| formula | case | method | remark | adsorption energy (negative if bound) [eV] |
|---|---|---|---|---|
| WCp2H2 adsorbed on α-cristobalite SiO2(101) with 4.9 single silanols per nm² | coverage 0.61 per nm², intact | HSE06-D3//r²SCAN+rVV10 | the same calculation in r2SCAN+rVV10 missed its lab check | -1.20 |